Calculations on a C atom (in C8H12Ir; bonded to H, 2 C and Ir; one of 4 alike) of the adsorbed product of the step O-H* + Ir(EtCp)(cod) → O-Ir(cod)* + EtCpH (cod = 1,5-cyclooctadiene) on (101) surface of α-cristobalite SiO2 with a single-silanol density of 4.9 nm⁻² (coverage 0.61 × 10¹⁴ cm⁻²) with PBEsol ΔSCF on r2SCAN+rVV10 geometries (remark: not checked against measurements; the product may have lower forms) yield a core-level C 1s binding-energy shift (relative to C bonded to H, 2 C and Ir in gaseous Ir(EtCp)(cod), 1.43, 1.44 and 2.23 Å from its heavy neighbours) of -0.04 eV.